Simulation summary

## zirconium vanadium phosphide ZrVP (space group P-62m)
MACE-MPA-0 (machine-learned potential) results
formation energy: -1.07 eV per atom

## indium iron fluoride InFeF6 (space group P-1)
MS1 results
remark: doubtful: it includes the strain energy of another functional's geometry
formation energy: -2.38 eV per atom

## La-Cu compound LaCu5 (space group F-43m)
r2SCAN meta-GGA results
formation energy: -0.09 eV per atom
measured: LaCu5 (P6/mmm): formation enthalpy -75.7 kJ/mol (298 K)

## Cu2GaAsSe4 (space group I-42m)
r2SCAN meta-GGA results
formation energy: -0.27 eV per atom

## Ga-Rh compound GaRh3 (space group I4/mmm)
HSE06 hybrid DFT results
formation energy: -0.49 eV per atom

## Zn3STe2 (space group Cc)
DFT-LDA results
remark: doubtful: it includes the strain energy of another functional's geometry
formation energy: -0.56 eV per atom

## ordered Ga0.25Al0.75Sb0.75As0.25 (space group Pmm2)
LAK results
formation energy: -0.30 eV per atom

## Ti2AlAg (space group P4/mmm)
MACE-MPA-0 (machine-learned potential) results
formation energy: -0.16 eV per atom

## ordered Ba0.25Ca0.75S (space group Cmmm)
r2SCAN meta-GGA results
formation energy: -2.41 eV per atom

## barium magnesium telluride BaMgTe2 (space group Cmcm)
PET-OMat-S (machine-learned potential) results
formation energy: -1.28 eV per atom

## Ni-Ga-Al-Tl compound Ni6Ga4AlTl (space group I4/mmm)
vdW-DF2 results
remark: doubtful: it includes the strain energy of another functional's geometry
formation energy: 0.09 eV per atom

## RuNO2F6 (space group Cmmm)
optPBE-vdW results
formation energy: -1.39 eV per atom